Calculated properties

P-4m2 Si3Ge(110) [diamond structure (100)] on R-3m KNdS2(10-14), fit 2 / r²SCAN+rVV10 with HSE06 band edges (remark: 4f levels left out) / E_v(Si3Ge) - E_v(KNdS2): 1.93 eV / E_c(Si3Ge) - E_c(KNdS2): -0.312 eV
orthorhombic GdAlO3(100)/trigonal Hf2N2S(01-11) heterostructure, fit 2 / r²SCAN+rVV10 with HSE06 band edges (remark: 4f levels left out) / E_v(GdAlO3) - E_v(Hf2N2S): -3.23 eV / E_c(GdAlO3) - E_c(Hf2N2S): 1.86 eV
hexagonal MnTe(11-20)/trigonal HfS2(0001) heterostructure / r²SCAN+rVV10 with HSE06 band edges / E_v(MnTe) - E_v(HfS2): 1.51 eV / E_c(MnTe) - E_c(HfS2): 0.729 eV
orthorhombic SiS2(100)/rhombohedral Sr3P2O8(0001) heterostructure / r²SCAN+rVV10 with HSE06 band edges / E_v(SiS2) - E_v(Sr3P2O8): -1.29 eV / E_c(SiS2) - E_c(Sr3P2O8): -4.95 eV